Simulation summary

We ran r²SCAN+DMFT at 600 K with a fixed double counting on Al24MnTi7 in P4/mmm (double counting: fixed, bands: r2scan, kelvin: 600) and found that its magnetic-ion PDOS normalized to the total DOS at the poorer DMFT gap edge (0 when the gap is absent or determined by a wide band) is 0.00 %.